DFT results

B2GP-PLYP-D3(BJ)//ωB97X-D3(BJ) predicts that the gas-phase bond fission of MoOBr₄ yielding MoBr₄ + O (remark: not checked against measurements) has a D_0 of 4.99 eV. ωB97M-V//PBE0-D3(BJ) predicts that the gas-phase reaction MoO2Cl2(PH3) → MoO2Cl2 + PH3 (remark: this method missed its lab check) has a bond dissociation enthalpy, ΔH_298 of 16.5 kJ mol⁻¹, a reaction free energy at 298 K and 1 bar of -26 kJ mol⁻¹, a reaction free energy at 500 K and 1 bar of -56 kJ mol⁻¹ and a reaction free energy at 700 K and 1 bar of -85 kJ mol⁻¹. ωB97X-D3(BJ) predicts that gaseous Ti(O)H⁻ (triplet, anion of: hydridooxotitanium) has a zero-point energy correction of 0.170 eV. r2SCAN predicts that Mo on Ga's site in β-Ga2O3 in C2/m (in its lowest form at each charge) (remark: not checked against measurements) has a double donor level (+/2+) above Ev of 1.41 eV, a ∂(ε(+2/+1) − E_VBM)/∂P of 4 meV/GPa and a pressure coefficient of the (+2/+1) transition level relative to the conduction band, as depth below the CBM of 41 meV/GPa. a collision-limit estimate on CCSD(T)//PBE0-D3(BJ) gives the gas-phase reaction GeH2(thf) → GeH2 + THF (thf: tetrahydrofuran) (remark: not checked against measurements) a maximum possible log10 k∞ at 200 °C, k∞ in s⁻¹ of 8.6, a maximum possible log10 k∞ at 300 °C, k∞ in s⁻¹ of 10.0 and a maximum possible log10 k∞ at 400 °C, k∞ in s⁻¹ of 11.0. r2SCAN predicts that an O atom (bonded to 1 Ga and 2 Zn; 2.85 Å from the defect) at an O vacancy (charge +2; the missing O was bonded to 4 Zn; nearest metals Zn at 2.2 Å, Zn at 2.6 Å, Zn at 3.0 Å, Ga at 3.1 Å and Zn at 3.2 Å) in amorphous Ga-Zn-O with Ga:Zn = 1:2 (remark: not checked against measurements; a learned potential made the glass; without the cell's charged background, about 0.2 eV higher per unit of positive charge; with the core hole its sign may differ) has an O 1s BE shift (initial state only) vs. mean O BE of the defect-free film of 0.01 eV and a defect-induced initial-state shift in the O 1s binding energy of the same atom of 0.33 eV. ωB97M-V//ωB97X-D3(BJ) gives the gas-phase dissociation CF3CHFCHF2⁻ (much stretched) → CF3CHFCHF + F⁻ (parent molecule: 1,1,1,2,3,3-hexafluoropropane) (remark: not checked against measurements) a dissociation energy at 0 K of 1.71 eV. rev-vdW-DF2//r2SCAN+rVV10 predicts that the reaction PH3(g) → PH2* + H* (dissociative adsorption) at the two atoms of one dimer (bare Si and bare Si) on clean Si(001)-2×1 with one Ge atom at the nearest top-layer site of the same type, not bonded to the site (2.36 nm² cell) (remark: r2SCAN+rVV10 missed its lab check on barriers) has a ΔETS with reactants at infinite separation as reference of -0.42 eV and a backward reaction barrier of 1.70 eV.